Calculated properties

At the r2SCAN level, IrRu₅V₂ in Cm shows a V 3d PDOS per atom integrated over occupied states of 3.8, a vanadium 3d band centre (filled states only, Fermi level at zero) of -2.12 eV, a Ru 4d PDOS per atom integrated over occupied states of 7.2, a ruthenium 4d band centre (filled states only, Fermi level at zero) of -2.98 eV, an Ir 5d PDOS per atom integrated over occupied states of 7.8 and an iridium 5d band centre (filled states only, Fermi level at zero) of -3.87 eV.
At the r2SCAN level, MoPtSi in Pnma shows a Mo 4d PDOS per atom integrated over occupied states of 5.4, a molybdenum 4d band centre (filled states only, Fermi level at zero) of -2.57 eV, a Pt 5d PDOS per atom integrated over occupied states of 8.9, a platinum 5d band centre (filled states only, Fermi level at zero) of -4.93 eV, a Si 3p PDOS per atom integrated over occupied states of 2.8 and a silicon 3p band centre (filled states only, Fermi level at zero) of -4.90 eV.